First-principles data

formula & symmetry & system & method & remark & result \\
\hline
amorphous Ga2O3 & - & O atom (bonded to 3 Ga; 3.20 Å from the defect) at an O vacancy (charge +2; the missing O was bonded to 2 Ga; nearest metals Ga at 2.4 Å, Ga at 2.7 Å, Ga at 3.0 Å, Ga at 3.3 Å and Ga at 3.5 Å) & r²SCAN & not checked against measurements; a learned potential made the glass; without the cell's charged background, about 0.2 eV higher per unit of positive charge; with the core hole its sign may differ & ΔEB(O 1s, initial state) with respect to the pristine-film O average 0.06 eV; O 1s BE shift (initial state only, same atom, defective minus pristine) -0.23 eV \\
2H-WS2 & - & Ti incorporated on the W sublattice (Ti_{W}) & DD-RSH-CAM & less sure for a partly filled d or f shell; this method missed its lab check & (0/-1) defect level above the top of the valence band 0.28 eV; (0/-1) defect level below the bottom of the conduction band 1.33 eV; (-1/-2) defect level above the top of the valence band 0.84 eV; (-1/-2) defect level below the bottom of the conduction band 0.78 eV \\
reaction Ru(C6H6)(chd)(g) → Ru(s) + chd(g) + C6H6(g) & - & chd: 1,3-cyclohexadiene & RPBE//rev-vdW-DF2 & this method missed its lab check, putting depositions too far uphill & ΔE_elec of reaction -1.07 eV; reaction free energy at 200 °C with each gas at 1 bar -1.87 eV; reaction free energy at 300 °C with each gas at 1 bar -2.03 eV; reaction free energy at 400 °C with each gas at 1 bar -2.18 eV \\
gas-phase dissociative ionization e⁻ + TaF5(NHMe2) → TaF5⁺ + HNMe2 + 2 e⁻ & - & - & r2SCAN-D4//ωB97X-D3(BJ) & not checked against measurements & thermodynamic threshold energy at 0 K 14.80 eV \\
SiI3OC(CH3)(CHC(CH3)(O)) on the Si-termination of NiSi2(111) & - & - & optB88-vdW//rev-vdW-DF2 & the same calculation in rev-vdW-DF2 missed its lab check; a lower, chelated state may have been missed & ΔE_ads (negative for stable adsorption) -2.19 eV; E_f vs. CH4(g), H2O(g), SiH4(g), HI(g) and H2(g) 0.51 eV \\
a-Ta2O5 (4.7 OH/nm²) & - & reaction C2H5O* → C2H4 + O* + H* at a full inhibitor layer of ethanol (bound by EtOH + OH* → C2H5O* + H2O; 4.7 per nm²), 1.27 nm² supercell & r2SCAN+rVV10 & this method missed its lab check on layers' densities and losses; one patch of a glass that a learned potential made; the slab has a lower form & barrier height 2.05 eV; reaction energy ΔE, products in the adsorbed state 1.43 eV; ΔE_rxn to the separated products 1.80 eV; desorption energy of the gaseous by-product 0.37 eV \\
Cl-loss channel forming IrCl(NH2)⁻ in DEA to gaseous IrCl2(NH2) & - & - & r2SCAN-D4//ωB97X-D3(BJ) & not checked against measurements & thermodynamic threshold energy at 0 K 1.25 eV \\
gaseous Ru(acac)3⁺ & - & triplet, cation of: tris(acetylacetonato)ruthenium & ωB97X-D3(BJ) & - & E_ZPE 9.335 eV \\
a-In–Ga–Zn–O with cation ratio In:Ga:Zn = 2:1:2 & - & hydroxyl's O at interstitial H (charge +1) & r2SCAN with half a core hole & such values missed their lab check; a learned potential made the glass; some sites aren't minima in HSE06; some sites include a lasting rearrangement of the glass & intensity-weighted mean energy of O K-edge absorption in the 528–548 eV range, averaged over 14 sites, with spectra broadened by 1 eV and calibrated to the measured peak of ZnO 540.01 eV; O K-edge absorption centroid (528–548 eV, 1 eV broadening, calibrated to the measured ZnO peak, minimum over 14 sites) 539.65 eV; center of gravity of the O K-edge absorption spectrum between 528 and 548 eV (broadened by 1 eV, calibrated against the measured peak of ZnO, highest of 14 sites) 540.54 eV; site-to-site variation (1σ) in the O K-edge XAS centroid energy across 14 sites 0.31 eV; mean O K-edge absorption centroid energy of the 3 O atoms bonded to 2 In and 1 Zn (window 528–548 eV, broadening 1 eV, energy scale calibrated to the measured peak of ZnO) 540.03 eV; mean O K-edge absorption centroid energy of the 3 O atoms bonded to 1 In and 1 Zn (window 528–548 eV, broadening 1 eV, energy scale calibrated to the measured peak of ZnO) 540.06 eV \\
the reaction W((CH3)3CN)(N(CH3)2)* → W(N(CH3)2)* + (CH3)3CN* on Si-terminated tetragonal WSi2(112) & - & - & rev-vdW-DF2 & this method puts whole depositions too far uphill & ΔEr (each adsorbed species calculated separately) 0.25 eV \\
P-for-Si substitution at the Ru(0001)/Si-terminated CoSi2(111) CSL interface & - & A = 0.86 nm² per solute, coincidence lattice of 7:13 surface meshes, azimuthal rotation 5.2°, Ru strained by 2% and 2% & r²SCAN & not checked against measurements; an idealized interface, with no sites tried inside the Ru; the conductor would break within itself first & free-surface segregation energy from a substitutional site in bulk CoSi2 (negative if bound), solute on the CoSi2 fracture surface -0.88 eV \\
InSb & #216 & γ-line for a rigid shift of 1/2[1-10] on the (110) plane & r²SCAN & not checked against measurements & unstable stacking fault energy γ_usf with in-plane relaxation also allowed 769 mJ/m²; fractional slip displacement at the energy maximum, with lateral as well as normal relaxation 0.5 \\
a-In–Ga–Zn–O with cation ratio In:Ga:Zn = 1:3:6 & - & Ga atom (with a share of the trapped electrons; neighbours O at 1.84, 1.86 and 1.89 Å; nearest metal Ga at 2.74 Å; 1.43 Å from the defect) at an O vacancy (charge 0; the missing O was bonded to 2 Ga and 2 Zn; nearest metals Ga at 1.4 Å, Ga at 1.6 Å, Zn at 2.1 Å, Zn at 2.5 Å and Zn at 3.3 Å) & r²SCAN & such values missed their lab check; a learned potential made the glass & C_Q(⁷¹Ga) -5.6 MHz; asymmetry ηQ of the quadrupole coupling tensor 0.66 \\
bixbyite In2O3 & Ia-3 & Ge on In's site next to N on O's site, charge +1, spin 1/2, on the In site with 6 O at a mean 2.18 Å, about C1 symmetry, nucleus: In with 6 O at 2.12 to 2.29 Å, 4.06 Å from the atom with the most spin & PBEsol on HSE06 geometries & this charge is never the stable one & N↑ − N↓ in the atom's Voronoi cell 0.000 electrons \\
gas-phase reaction Te(NMe2) → Te + NMe2 & - & - & a collision-limit estimate on ωB97M(2)//PBE0-D3(BJ) & not checked against measurements; spin-orbit coupling is treated only roughly & upper-bound log10 k(p→∞) at 200 °C, with k in s⁻¹ -4.9; upper-bound log10 k(p→∞) at 300 °C, with k in s⁻¹ -1.1; upper-bound log10 k(p→∞) at 400 °C, with k in s⁻¹ 1.5 \\
reaction HCHO* → CH2* + O* on Si-terminated ZrSi2(021) (axes c < a < b) & - & - & harmonic transition-state theory on optB88-vdW//rev-vdW-DF2 & the same calculation in rev-vdW-DF2 missed its lab check on barriers & decadic logarithm of the forward rate coefficient in s⁻¹ at 200 °C 6.7; decadic logarithm of the forward rate coefficient in s⁻¹ at 300 °C 7.8; decadic logarithm of the forward rate coefficient in s⁻¹ at 400 °C 8.6; log10 of the backward rate constant in site⁻¹ s⁻¹ at 300 °C and unit coverages -6.0; log10 of the reaction probability per gas-surface collision at 300 °C 0.0 \\
amorphous InGaO_x (In/Ga = 3/1) & - & O atom (bonded to 4 In; 3.21 Å from the defect) at interstitial H (charge +1; as a hydroxyl; nearest metals In at 2.6 Å, In at 2.7 Å, In at 2.8 Å, Ga at 2.9 Å and In at 3.5 Å) & LAK on r2SCAN geometries & such values missed their lab check; a learned potential made the glass & ¹⁷O QCC (C_Q) -2.83 MHz \\
a-In–Ga–Zn–O with cation ratio In:Ga:Zn = 10:1:1 & - & In atom (neighbours O at 2.04, 2.07, 2.13 and 2.53 Å; H at 1.84 Å; nearest metal In at 3.22 Å; 1.84 Å from the defect) at an O vacancy holding one H (charge +1; as H on metal; the missing O was bonded to 3 In and 1 Zn; nearest metals In at 2.1 Å, In at 2.2 Å, Zn at 2.4 Å, In at 2.8 Å and In at 3.4 Å) & r²SCAN & such values missed their lab check, which had only other elements; a learned potential made the glass; the sign means little, as η is near 1 & ¹¹⁵In NMR quadrupolar coupling parameter C_Q 181 MHz; asymmetry ηQ of the quadrupole coupling tensor 0.97 \\
a-In–Ga–Zn–O with cation ratio In:Ga:Zn = 2:1:3 & - & O atom (of those within 4 Å) whose 1s level changes most at an O vacancy (charge +2) & HSE06 on r2SCAN geometries & such values missed their lab check; a learned potential made the glass; some sites include a lasting rearrangement of the glass & ¹⁷O C_Q magnitude (mean of 8 sites) 2.37 MHz; lower end of the range of ¹⁷O C_Q magnitudes across 8 sites 1.36 MHz; ¹⁷O C_Q magnitude (max of 8 sites) 4.41 MHz; spread (1 s.d.) in the absolute value of the nuclear quadrupole coupling constant C_Q of ¹⁷O among 8 sites 1.06 MHz \\
α-Al2O3 & R-3c & Cd on Al's site, with the pure elements as reservoirs & HSE06 & not checked against measurements & defect formation energy at mid-gap 6.28 eV; equilibrium charge state for a mid-gap Fermi level -1 e; formation energy (charge -1, Fermi level at VBM) 10.34 eV \\
porous organosilicate glass (SiCOH) with a CH3:Si ratio of 2:3 (Si27C18O45H54 model) & - & one CO2 molecule, static geometry at the minimum-energy site of one simulation cell, centre 2.5 Å from the closest atom of the guest-free glass, closest contact C···H = 2.78 Å & r2SCAN+rVV10 & the glass is a bond-switching model & highest harmonic frequency from the guest-only partial Hessian 2410 cm-1; 2nd highest harmonic frequency of the guest (host atoms fixed) 1350 cm-1; harmonic vibrational frequency of the guest's 3rd highest mode with the glass atoms frozen 640 cm-1; rigid-host harmonic frequency ω of guest mode 4 (in descending order of frequency) 630 cm-1; rigid-host harmonic frequency ω of guest mode 5 (in descending order of frequency) 110 cm-1; rigid-host harmonic frequency ω of guest mode 6 (in descending order of frequency) 90 cm-1 \\
isolated Ru adatom on W(110) whose top layer contains Zn at a fraction of 1/4 & - & - & GGA-PBEsol & not checked against measurements; the added element's arrangement is assumed & adatom migration barrier for hopping in the most favorable direction 1.491 eV \\
(111) surface of TiN with a full oxygen overlayer where the next nitrogen layer would lie and hydrogen on every third oxygen atom & - & Al atom (bonded to 2 C and Cl, and to O of the surface) of intact adsorbed AlMe2Cl, adsorbed at an areal density of 1.08/nm² & r2SCAN+rVV10 & an idealized termination & internuclear distance of the aluminum-carbon bond 1.97 angstrom; internuclear distance of the aluminum-chlorine bond 2.22 angstrom; d(Al–O_surf) 1.87 angstrom; height z (z = 0 at the top heavy atom of the adsorbate-free surface) 1.9 angstrom \\
bare Rh(111) & - & Xe atom (bonded to Rh of the surface) of reacted XeF2 (split into Xe (on Rh) and 2 × F (on Rh)), coverage 1.01 per nm² & r2SCAN on r2SCAN+rVV10 geometries & other products may be lower & atoms-in-molecules (AIM) charge on Xe in the ground state 0.09 e; atoms-in-molecules (AIM) charge on Xe with the core vacancy present and its charge counted 0.81 e; adsorbate Bader electron gain in the core-hole state (overstates charge transfer) 0.34 \\
reaction Ir(EtCp)(cod)* → Ir(cyclo[CCH2CH2CHCHCH2CH2CH])(EtCp)* + H* on Ir(211) & - & cod: 1,5-cyclooctadiene & r2SCAN+rVV10//rev-vdW-DF2 & this method puts whole depositions too far uphill & ΔEr (each adsorbed species calculated separately) -1.72 eV \\
H-terminated Ge(001)-(2×1) under +1.5% biaxial strain & - & reaction H* + H* → H2(g) (recombinative desorption) at neighbouring atoms of two dimers in one row (Ge-H and Ge-H), 2.64 nm² surface cell & transition-state theory on HSE06-D3(BJ)//r2SCAN+rVV10 & r2SCAN+rVV10 missed its lab check on barriers & log10 of k in 1/s for the activated step at a temperature of 300 °C -1.6; log10 of k in 1/s for the activated step at a temperature of 400 °C 0.6; log10 of k in 1/s for the activated step at a temperature of 500 °C 2.3 \\
a-In–Ga–Zn–O with cation ratio In:Ga:Zn = 2:2:1 & - & O atom (bonded to 3 In and 1 Zn; 3.65 Å from the defect) at interstitial H (charge -1; as a hydroxyl; nearest metals Ga at 2.7 Å, Zn at 2.7 Å, In at 2.9 Å, In at 2.9 Å and In at 3.1 Å) & r²SCAN & such values missed their lab check; a learned potential made the glass; metals trap two of the electrons, and in HSE06 such forms are almost never as stable as charge +1 & ¹⁷O QCC (C_Q) 1.34 MHz; asymmetry ηQ of the quadrupole coupling tensor 0.80 \\
N on O's site in amorphous In-Ga-Zn oxide (In:Ga:Zn = 4:2:3) & - & at an O site originally bonded to In at 2.05 Å, In at 2.10 Å, In at 2.11 Å & HISS & a learned potential made the glass; not checked against measurements, and a related check on crystals missed; a single hole may be bound too weakly; one site in one model & (+1/0) defect level below the bottom of the conduction band 1.75 eV; (0/-1) defect level below the bottom of the conduction band 0.25 eV; (+1/0) defect level above the top of the valence band 1.57 eV; (0/-1) defect level above the top of the valence band 3.07 eV \\
gas-phase dissociation Ir(Me-amd)(CO) → Ir(Me-amd) + CO & - & Me-amd: N,N'-dimethylacetamidinato & B2GP-PLYP-D3(BJ)//ωB97X-D3(BJ) & not checked against measurements & BDE(0 K) 3.41 eV \\
an isolated pair of neutral Br and Sn atoms & - & lowest electronic state found, relative to the separate atoms & scalar-relativistic CCSD(T) & not checked against measurements & energy relative to the separated atoms at R = 0.9 Å 327.6 eV; energy relative to the separated atoms at R = 1 Å 205.3 eV; energy relative to the separated atoms at R = 1.1 Å 132.5 eV; energy relative to the separated atoms at R = 1.2 Å 87.38 eV; energy relative to the separated atoms at R = 1.3 Å 58.18 eV; energy relative to the separated atoms at R = 1.4 Å 38.56 eV \\
Pt grown pseudomorphically on Ag(111) & - & - & RPBE & the same calculation in r2SCAN+rVV10 missed its lab check on wetting & energy per atom to add ML 1, referenced to strain-free bulk metal (negative if wetting) 0.34 eV; differential formation energy per atom of monolayer 2 (reference: unstrained bulk metal) 0.34 eV; differential formation energy per atom of monolayer 3 (reference: unstrained bulk metal) 0.03 eV; surface energy change Δγ at 1 ML, with the film metal referenced to its bulk 0.71 J/m^2; cohesive energy per atom of the first monolayer on the substrate, including film–substrate bonding, vs. free atoms (positive = bound) 4.49 eV; first-monolayer subsurface energy relative to the surface overlayer, per atom (negative if burial is favoured) -0.29 eV \\
SiO2 on Si0.75Ge0.25(001) strained to Si & - & Si dangling bond (backed by two Si and one Ge, a model of the Pb1 centre) near the interface, 1.0 Å into the Si0.75Ge0.25 from interface 1, total charge 0, reaction: Si• + HF → Si-F + H & LC-ωPBE & one path at one site in one model; an end point may not be fully relaxed; the path dips below its start; not checked against measurements & energy change of the reaction (products minus reactants) 0.57 eV \\